## adsorbed NH3 on bare Re(0001), molecular adsorption, coverage 0.95 nm⁻²
vdW-DF2 results
min. d(N–Re), adsorbate N to surface Re: 2.37 Å